DFT results

| Crystal | Symmetry | Case | Theory | Remark | Result |
|---|---|---|---|---|---|
| trigonal Ti4HfSe10 | P-3m1 | point defect Ta_Ti (site 2 of 2), 1 in every 12 substituted | PBE | doubtful: it includes the strain energy of another functional's geometry | substitutional energy 0.90 eV |
| ZrSnS4 | P2/m | - | r²SCAN+rVV10 | - | average spacing between neighboring layers 5.914 Å |